DFT results

1. Ti2CoSi (space group F-43m), on the lattice of Ti2CoGa: PBEsol near-Fermi-level density of states (DOS, window half-width ≈ 0.2 eV) 0.359 states/eV per atom, ⟨v$_{F}$⟩ 1.295 10⁵ m/s, spin polarization around the Fermi energy 49.32 %, maximum site-projected spin moment 1.377 μB
2. Sc$_{2}$GeS (space group R$\bar{3}$m), on the lattice of Sc2SiS: MS-B86bl near-Fermi-level density of states (DOS, window half-width ≈ 0.2 eV) 0.276 states/eV per atom, ⟨v$_{F}$⟩ 4.808 10⁵ m/s
3. Al$_{3}$CuMg$_{3}$Ge$_{2}$ (space group P$\bar{6}$2m): PBEsol near-Fermi-level density of states (DOS, window half-width ≈ 0.2 eV) 0.303 states/eV per atom, VRH shear modulus G 43.06 GPa, isotropic Young's modulus in the Voigt–Reuss–Hill (VRH) scheme 108.2 GPa, elastic stiffness coefficient c$_{11}$ 139.5 GPa, elastic stiffness coefficient c$_{12}$ 49.73 GPa, elastic stiffness coefficient c$_{13}$ 36.74 GPa
4. Al$_{3}$AgY$_{3}$Ge$_{2}$ (space group P$\bar{6}$2m): OFR2 near-Fermi-level density of states (DOS, window half-width ≈ 0.2 eV) 0.440 states/eV per atom
5. InZn$_{5}$Ge (space group P4/mmm): LDA near-Fermi-level density of states (DOS, window half-width ≈ 0.2 eV) 0.328 states/eV per atom
6. delta-Ni$_{3}$Nb, +1.6% biaxial strain in the (010) plane, other dimensions held: HSE06 near-Fermi-level density of states (DOS, window half-width ≈ 0.2 eV) 0.399 states/eV per atom, elastic strain energy 9.730 meV/atom, mean biaxial stress (tension positive) 7.893 GPa
7. Al$_{2}$CuIr (space group Fm$\bar{3}$m): vdW-DF3-opt2 near-Fermi-level density of states (DOS, window half-width ≈ 0.2 eV) 0.357 states/eV per atom, ⟨v$_{F}$⟩ 8.307 10⁵ m/s
8. B3 TiN: MS-B86bl near-Fermi-level density of states (DOS, window half-width ≈ 0.2 eV) 0.384 states/eV per atom, ⟨v$_{F}$⟩ 5.561 10⁵ m/s, energy difference ΔE vs. the rock salt (B1) structure 314.9 meV/atom
9. CrTi$_{2}$ (space group Cmcm), -1.5% biaxial strain in the (001) plane: PBEsol near-Fermi-level density of states (DOS, window half-width ≈ 0.2 eV) 1.304 states/eV per atom, elastic strain energy 3.585 meV/atom, mean biaxial stress (tension positive) -3.105 GPa
10. AgSbSn (space group I4mm): LDA near-Fermi-level density of states (DOS, window half-width ≈ 0.2 eV) 0.419 states/eV per atom
11. Hf$_{2}$ZrB$_{6}$ (space group P6/mmm): r2SCAN near-Fermi-level density of states (DOS, window half-width ≈ 0.2 eV) 0.080 states/eV per atom, VRH shear modulus G 250.2 GPa, isotropic Young's modulus in the Voigt–Reuss–Hill (VRH) scheme 565.9 GPa, elastic stiffness coefficient c$_{11}$ 612.1 GPa, elastic stiffness coefficient c$_{12}$ 62.95 GPa, elastic stiffness coefficient c$_{13}$ 123.8 GPa
12. Al$_{2}$PtFe (space group P4/mmm): mBEEF near-Fermi-level density of states (DOS, window half-width ≈ 0.2 eV) 0.214 states/eV per atom, ⟨v$_{F}$⟩ 6.115 10⁵ m/s
13. Nb2MoRu4Ir (space group P4/mmm): HSE06 near-Fermi-level density of states (DOS, window half-width ≈ 0.2 eV) 0.753 states/eV per atom
14. AlSc$_{2}$ (space group I4/mmm): r2SCAN near-Fermi-level density of states (DOS, window half-width ≈ 0.2 eV) 0.929 states/eV per atom, ⟨v$_{F}$⟩ 2.901 10⁵ m/s, ħω_p (directional average) 3.526 eV, in-plane Drude plasma frequency 3.698 eV, intraband plasma frequency ω$_{p}$ (E ∥ c) 3.152 eV, bulk resistivity × MFP, directional mean 13.91 10⁻¹⁶ Ω m²
15. NiGe (space group P6$_{3}$/mmc): BEEF-vdW near-Fermi-level density of states (DOS, window half-width ≈ 0.2 eV) 0.531 states/eV per atom, ⟨v$_{F}$⟩ 6.390 10⁵ m/s
16. Ag$_{2}$Zr$_{2}$Ca (space group I4/mmm): HSE06 near-Fermi-level density of states (DOS, window half-width ≈ 0.2 eV) 0.958 states/eV per atom
17. AlB$_{4}$N$_{4}$P (space group R3m): rev-vdW-DF2 near-Fermi-level density of states (DOS, window half-width ≈ 0.2 eV) 0.022 states/eV per atom
18. anti-ThCr2Si2-type BiGd$_{2}$O$_{2}$, +1% biaxial strain in the (001) plane: r2SCAN near-Fermi-level density of states (DOS, window half-width ≈ 0.2 eV) 0.130 states/eV per atom, spin polarization around the Fermi energy -3.06 %, maximum site-projected spin moment 6.917 μB, elastic strain energy 2.290 meV/atom, mean biaxial stress (tension positive) 1.728 GPa
19. ZnPd$_{2}$Sc$_{2}$ (space group Immm): optB88-vdW near-Fermi-level density of states (DOS, window half-width ≈ 0.2 eV) 0.722 states/eV per atom
20. IrBa$_{2}$ (space group P6$_{3}$mc): optB88-vdW (remark: doubtful: it relaxed to a cell whose proportions differ from the given one's by over 8%) near-Fermi-level density of states (DOS, window half-width ≈ 0.2 eV) 0.680 states/eV per atom
21. Cr$_{7}$V (space group I4/mmm): r²SCAN+rVV10 near-Fermi-level density of states (DOS, window half-width ≈ 0.2 eV) 0.533 states/eV per atom
22. CuNi$_{2}$PdSc$_{4}$ (space group R$\bar{3}$m), +1% biaxial strain in the (10-10) plane, other dimensions held: r2SCAN near-Fermi-level density of states (DOS, window half-width ≈ 0.2 eV) 0.631 states/eV per atom, elastic strain energy 2.641 meV/atom, mean biaxial stress (tension positive) 2.435 GPa
23. CoRu$_{2}$ (space group P6$_{3}$/mmc), on the lattice of Fe2Co: r2SCAN near-Fermi-level density of states (DOS, window half-width ≈ 0.2 eV) 0.863 states/eV per atom, spin polarization around the Fermi energy -0.26 %, maximum site-projected spin moment 1.387 μB
24. InBa$_{3}$O (space group Pm$\bar{3}$m): v2-sregTM near-Fermi-level density of states (DOS, window half-width ≈ 0.2 eV) 0.950 states/eV per atom
25. CaNi2Si (space group Pmmn), on the lattice of BaNi2Si: r2SCAN near-Fermi-level density of states (DOS, window half-width ≈ 0.2 eV) 0.438 states/eV per atom
26. AlMo$_{4}$C$_{2}$As (space group P$\bar{6}$m2), on the lattice of Nb4AlC2As: r2SCAN near-Fermi-level density of states (DOS, window half-width ≈ 0.2 eV) 0.646 states/eV per atom
27. IrTi (space group Pm$\bar{3}$m): HISS near-Fermi-level density of states (DOS, window half-width ≈ 0.2 eV) 1.450 states/eV per atom, relative energy vs. the Cmmm polymorph 268.7 meV/atom
28. In$_{2}$Hf$_{2}$N (space group R$\bar{3}$m), at 8 GPa: HSE12 near-Fermi-level density of states (DOS, window half-width ≈ 0.2 eV) 0.270 states/eV per atom
29. TaC (space group Cmcm): WC near-Fermi-level density of states (DOS, window half-width ≈ 0.2 eV) 0.270 states/eV per atom, ⟨v$_{F}$⟩ 7.140 10⁵ m/s
30. AlAgV$_{4}$C$_{2}$ (space group P$\bar{6}$m2): optB86b-vdW near-Fermi-level density of states (DOS, window half-width ≈ 0.2 eV) 0.567 states/eV per atom
31. SnNbS$_{2}$Se$_{2}$ (space group P$\bar{6}$m2): rVV10 near-Fermi-level density of states (DOS, window half-width ≈ 0.2 eV) 0.646 states/eV per atom
32. ZnScMg (space group P$\bar{6}$2m): BEEF-vdW near-Fermi-level density of states (DOS, window half-width ≈ 0.2 eV) 0.764 states/eV per atom